Computed values

near-interfacial O_i defect in an a-HfO2/a-In2O3 stack (depth 2.9 Å in amorphous In2O3 measured from interface 2, bonds to 1 Hf and 2 In in the +1 charge state and to 4 In in the -2 state) was studied in r2SCAN (remark: one site in one model; a metastable level in HSE06; the glass itself may hold the carrier; not converged with the cell's size; its depth differs with its charge; the same calculation in HSE06 missed its lab check), where its (-1/-2) charge transition level above the VBM of amorphous In2O3 equals 0.80 eV.